At the DD-PBE0 on HSE06 geometries level, the (Sc_Zr + H_i) complex in monoclinic ZrO2 [P2_1/c] (charge -1, spin 1/2, about C1 symmetry, nucleus: Zr with 7 O at 2.09 to 2.26 Å, 3.35 Å from the atom with the most spin) (remark: hardly checked against measurements for such a metal; this charge is never the stable one; the orbital term is left out, and may be large; the isotropic part lacks core polarization) shows an axial hyperfine parameter b of ⁹¹Zr (defined by A∥ = a + 2b) of -5.48 MHz.